r²SCAN run on BaNdInO4 (space group P21/c), (001) surface, ending in O over In (remark: 4f levels left out) finished: empty surface states below conduction bottom = 0.38 eV, tensile surface stress averaged over directions = 0.1 N/m
r2SCAN+rVV10 run on K₂CdSb(SH)S₃(001) slab (space group P1̄, No. 2), terminated by K over Sb finished: empty surface states below conduction bottom = 0.21 eV, tensile surface stress averaged over directions = -0.3 N/m
r²SCAN run on La₃AlCrS₇(101̄) slab (space group P2₁, No. 4), terminated by 0.5 S (out of LaS) over a half-occupied layer of Cr, S, S, LaS₀.₅ (out of LaS) and LaS finished: empty surface states below conduction bottom = 0.14 eV, tensile surface stress averaged over directions = 0.2 N/m
r2SCAN+U run on SrCo₂(PO₄)₂(11̄1) slab (space group P1̄, No. 2), terminated by O over Co finished: empty surface states below conduction bottom = 0.70 eV, tensile surface stress averaged over directions = 0.0 N/m
r²SCAN run on CuCd₂(PO₄)₂(001) slab (space group P1̄, No. 2), terminated by O over O and Cd finished: empty surface states below conduction bottom = 0.12 eV, tensile surface stress averaged over directions = 0.7 N/m
r²SCAN run on X2-Lu₂SiO₅(001) slab (space group C2/c, No. 15), terminated by Lu over O and O finished: empty surface states below conduction bottom = 0.49 eV, tensile surface stress averaged over directions = -0.2 N/m
r2SCAN+U run on CrP₃O₉(010) slab (space group P2₁/c, No. 14), terminated by O over PO finished: empty surface states below conduction bottom = 1.08 eV, tensile surface stress averaged over directions = 0.5 N/m
r²SCAN run on Li₃Ba₂TaN₄(100) slab (space group C2/c, No. 15), terminated by Li over Ba finished: empty surface states below conduction bottom = 1.02 eV, tensile surface stress averaged over directions = 0.5 N/m
r²SCAN run on Ba₃(BO₃)P(101̄0) slab (space group P6₃/mmc, No. 194), terminated by 2 O over Ba₂B finished: empty surface states below conduction bottom = 0.76 eV, tensile surface stress averaged over directions = 0.5 N/m
r²SCAN run on Rb₂Pb₄O₇(001) slab (space group P1̄, No. 2), terminated by 2 O over Pb₂O finished: empty surface states below conduction bottom = 0.35 eV, tensile surface stress averaged over directions = 1.4 N/m
r2SCAN+U run on Ni₂Te₃O₈(110) slab (space group C2/c, No. 15), terminated by O over Ni finished: empty surface states below conduction bottom = 0.32 eV, tensile surface stress averaged over directions = -0.1 N/m
r2SCAN+U run on HfV₂O₆(001) slab (space group C2/m, No. 12), terminated by O over V finished: empty surface states below conduction bottom = 0.24 eV, tensile surface stress averaged over directions = 2.0 N/m
r²SCAN run on Sr₄Ga(CN₂)N₃(001) slab (space group P2₁/c, No. 14), terminated by 2 Sr over N finished: empty surface states below conduction bottom = 1.65 eV, tensile surface stress averaged over directions = -0.9 N/m
r²SCAN run on double perovskite La₂ZnTiO₆(001) slab, terminated by a half-occupied layer of La₂O₂ over 2 O, ZnTi, 2 O, La₂O₂ and 2 O finished: empty surface states below conduction bottom = 0.23 eV, tensile surface stress averaged over directions = 0.5 N/m
r²SCAN run on CuNbF₆(100) slab (space group Fm3̄m, No. 225), terminated by F over CuNbF₄ finished: empty surface states below conduction bottom = 0.12 eV, tensile surface stress averaged over directions = 1.1 N/m
r²SCAN run on KNaGeO3 (space group Pna21), (110) surface, ending in Na over KO finished: empty surface states below conduction bottom = 0.30 eV, tensile surface stress averaged over directions = 0.3 N/m
r2SCAN+U run on Bi₂InCrO₆(101̄) slab (space group P2₁/c, No. 14), terminated by O over O finished: empty surface states below conduction bottom = 0.67 eV, tensile surface stress averaged over directions = 1.6 N/m
r2SCAN+U run on VSiO(PO₄)₂(100) slab (space group P4/ncc, No. 130), terminated by a half-occupied layer of O over P, a half-occupied layer of O, O, O, VSiO, O, O, 2 O, P, P, 2 O and O finished: empty surface states below conduction bottom = 0.39 eV, tensile surface stress averaged over directions = 0.4 N/m
r²SCAN run on KCuAlF6 (space group Pnma), (101) surface, ending in F over Cu and K finished: empty surface states below conduction bottom = 0.38 eV, tensile surface stress averaged over directions = 0.1 N/m
r²SCAN run on Tl₂Cu(SeO₄)₂·6H₂O(010) slab (space group P2₁/c, No. 14), terminated by O over H finished: empty surface states below conduction bottom = 0.10 eV, tensile surface stress averaged over directions = 0.1 N/m
r²SCAN run on BiAlO₃(112̄0) slab (space group R3m, No. 160), terminated by O over BiAlO finished: empty surface states below conduction bottom = 0.17 eV, tensile surface stress averaged over directions = 0.0 N/m
r²SCAN run on Sr3LaRhO6 (space group R-3c), (11-20) surface, ending in 2 Sr over 2 O finished: empty surface states below conduction bottom = 0.24 eV, tensile surface stress averaged over directions = 0.4 N/m
r²SCAN run on La₄As₂O₃S₆(100) slab (space group Iba2, No. 45), terminated by As (out of AsS) over S, S, S (out of AsS) and La finished: empty surface states below conduction bottom = 0.83 eV, tensile surface stress averaged over directions = 0.7 N/m
r2SCAN+U run on BaNiF₄(100) slab (space group Cmc2₁, No. 36), terminated by a half-occupied layer of BaNiF₄ over BaNiF₄ finished: empty surface states below conduction bottom = 0.71 eV, tensile surface stress averaged over directions = 0.7 N/m
r2SCAN+rVV10 run on Al₂Te₂Se(110) slab (space group Imm2, No. 44), terminated by Te over Al finished: empty surface states below conduction bottom = 0.12 eV, tensile surface stress averaged over directions = 0.2 N/m
r2SCAN+rVV10 run on TlBi₂Cl₇(101̄) slab (space group P1̄, No. 2), terminated by Cl over Cl and 3 Cl finished: empty surface states below conduction bottom = 0.15 eV, tensile surface stress averaged over directions = 0.2 N/m
r2SCAN+U run on SrMoSiO₅(100) slab (space group C2/c, No. 15), terminated by O over O and SrMoSiO finished: empty surface states below conduction bottom = 0.16 eV, tensile surface stress averaged over directions = 2.2 N/m
r²SCAN run on In₂AlP₃(116) slab (space group I4̄m2, No. 119), terminated by In₂AlP₃ over In₂AlP₃ finished: empty surface states below conduction bottom = 0.30 eV, tensile surface stress averaged over directions = 0.5 N/m
r2SCAN+rVV10 run on Al2SbAs (space group P-4m2), (112) surface, ending in Al over AlSbAs finished: empty surface states below conduction bottom = 0.16 eV, tensile surface stress averaged over directions = 0.7 N/m
r²SCAN run on BaLaCuS3 (space group Pnma), (100) surface, ending in Ba over S, LaS, Cu and S finished: empty surface states below conduction bottom = 0.28 eV, tensile surface stress averaged over directions = -0.1 N/m
r2SCAN+U run on Fe₄O(PO₄)₂(100) slab (space group P2₁/c, No. 14), terminated by Fe over O, O, FeO₂, FeO₂P, P, O and FeO finished: empty surface states below conduction bottom = 0.50 eV, tensile surface stress averaged over directions = 0.3 N/m
r2SCAN+rVV10 run on BaO(0001) slab (space group P6₃/mmc, No. 194), terminated by BaO over BaO finished: empty surface states below conduction bottom = 0.16 eV, tensile surface stress averaged over directions = 1.2 N/m